DFT results

1. alpha-GaN, complex of a Mn-for-Ga substitution and a missing N atom, charge +3, spin 2, about Cs symmetry, nucleus: Ga with 4 N at 1.92 to 1.99 Å, 3.13 Å from the atom with the most spin, mean of 2 alike: HSE (remark: the isotropic part lacks core polarization) ⁶⁹Ga isotropic hyperfine coupling 9.37 MHz, Ga-69 dipolar hyperfine constant A_dip (A∥ = A_iso + 2A_dip) 0.66 MHz